{"formula": "titanium trialuminide (TiAl₃)", "sg": "I4/mmm, no. 139", "case": "Oᵢ center, another low site, O next to 1 Ti and 4 Al, 1.83 Å from the nearest ideal Ti site", "xc": "r2SCAN meta-GGA", "closest O-Ti contact [angstrom]": 1.96, "closest O-Al contact [angstrom]": 2.01}